First-principles data

Ba-site Sr (SrBa) in orthorhombic perovskite BaTiO<sub>3</sub> (on 1 of 8 sublattice sites) was studied in LDA, where its energy of substitution equals -0.12 eV. A 2D slab of tolbachite (CuCl<sub>2</sub>) (2-layer slab) was studied in PBE+D3(BJ), where its cleavage energy E<sub>cl</sub> equals 0.22 J m⁻².